DFT results

1. loss of one I atom from adsorbed SiI₂ to the Mo(111) surface, leaving SiI* and I*: RPBE//rev-vdW-DF2 (remark: the path may rise further; only an estimate, as no saddle converged; a reactant or product has no intact minimum; further bonds break past the saddle) activation barrier from the adsorbed reactant 0.01 eV, energy of the transition state relative to the gas-phase reactant -3.10 eV
2. breakdown of CCHC(C)O already adsorbed on ruthenium (101̄1) into CHC* and CCO*: RPBE//rev-vdW-DF2 activation barrier from the adsorbed reactant 0.81 eV